r²SCAN gives Al substituting for Ti at the Σ5 (310)[001] symmetric tilt grain boundary in rock-salt TiN (most stable site, one solute atom per 0.57 nm²) a minimum Al-N distance from the solute of 1.97 angstrom, a Bader partial charge of the Al impurity atom of 2.54 e and an Al solute Voronoi volume of 8.7 Å3.